Pr-doped monoclinic ZrO2 (P21/c) with Pr on 6.25% of cation sites and charge-compensating vacancies on 1.56% of O sites, relaxed lattice parameters and positions (zero stress), one Zr30Pr2O63 SQS, no configurational averaging; DFT-LDA; mean static dielectric constant at fixed strain 19.9; smallest principal component of the clamped static dielectric tensor 16.4; intermediate principal value of the clamped static dielectric tensor 20.7; highest principal static relative permittivity at constant strain 22.5
gas-phase dissociative electron attachment e⁻ + Ta(NtBu)(NEtMe) → Ta(NEtMe) + NtBu⁻; PBE0-D3(BJ)//ωB97X-D3(BJ) (remark: not checked against measurements); 0 K thermochemical limit for the reaction 5.63 eV
InGaZnO4 with an amorphous structure, Ga atom (bonded to 5 O at 1.89 to 2.04 Å), sample 2, generated by quenching, no defect introduced; LAK on r²SCAN geometries (remark: such values missed their lab check; a learned potential made the glass); NQCC C_Q for Ga-71 -10.0 MHz
O vacancy near the interface of orthorhombic Hf0.5Zr0.5O2(100) on amorphous SiO2, 0.7 Å from interface 1, on the orthorhombic Hf0.5Zr0.5O2 side; r2SCAN meta-GGA (remark: one site in one model; the same calculation in HSE06 missed its lab check); E(+2/+1) − Ev, orthorhombic Hf0.5Zr0.5O2 3.58 eV; E(+1/0) − Ev, orthorhombic Hf0.5Zr0.5O2 4.11 eV
gas-phase dissociation OtBu → tBu + O, parent molecule: tert-butoxyl radical; CCSD(T)//ωB97X-D3(BJ) (remark: not checked against measurements); BDE at 0 K 3.90 eV
AlF2(ads) → AlF(ads) + F(ads) on the Mo(111) surface; optB88-vdW//rev-vdW-DF2 (remark: the same calculation in rev-vdW-DF2 missed its lab check); forward barrier Ea,fwd, referenced to the adsorbed reactant 0.71 eV
vapor-phase conversion of RhH(CO)4 and SiH2Cl2 into RhCl(CO)4 and SiH3Cl by exchange of ligands; ωB97X-D3(BJ); bond length r(Rh–H) (reactant 1, reacting bond) 1.58 angstrom; Rh-H Mayer BO (reacting bond, reactant 1) 0.78; Hirshfeld atomic charge on rhodium in reactant 1 0.16 e; R_Si–Cl (reacting bond in reactant 2) 2.04 angstrom; second-reactant Mayer bond order for the Si–Cl bond that undergoes reaction 1.18; Hirshfeld (stockholder) charge of silicon in the second reactant 0.35 e
zinc-blende ZnTe, interstitial hydrogen (H_i), μi = μi(pure element) for every species; rev-vdW-DF2 with HSE06 band edges (remark: not checked against measurements); midgap formation energy 1.45 eV; most stable charge state with the Fermi level at midgap -1 e
pristine ruthenium (0001) substrate, Zr atom (bonded to 3 N and 5 C) of intact adsorbed ZrCp(NMe2)3, adsorbed at a surface density of 0.99 × 10¹⁴ per cm²; RPBE ΔSCF on r²SCAN+rVV10 geometries (remark: not checked against measurements; less sure for a transition metal in a compound); core-level Zr 3d5/2 binding-energy shift (relative to Zr bonded to 3 N and 5 C in gaseous ZrCp(NMe2)3, after adding the adsorbate-free surface's work function) -0.05 eV
diamond cubic Si, manganese–boron defect pair (Mn_i–B_Si), ground-state structure at each charge state q; HSE06 hybrid DFT; lowest principal elastic dipole moment at charge +1 and EF = Ev (positive sign: defect expands the lattice) -6.0 eV; middle eigenvalue of the elastic dipole tensor, charge state +1, EF at the valence band maximum (positive for lattice expansion) -3.0 eV; largest principal elastic dipole component, q = +1, Fermi level referenced to and set at the VBM (positive sign for lattice dilation) -3.0 eV
dissociation of adsorbed WH into adsorbed W and H on W(110); r²SCAN+rVV10//rev-vdW-DF2 (remark: this method puts whole depositions too far uphill); reaction energy for separately adsorbed reactants and products -0.36 eV
anatase TiO2 in I4_1/amd, hydrogen–aluminum defect pair (H_i–Al_Ti), charge 0, C1 symmetry, local vibrational mode: the 2nd highest of 2, a bend or wag of H across its bond to O; r2SCAN meta-GGA; harmonic wavenumber shift Δν for ¹⁸O-for-¹⁶O substitution at one oxygen atom 0.98 Å from the defect's hydrogen -2.5 cm^-1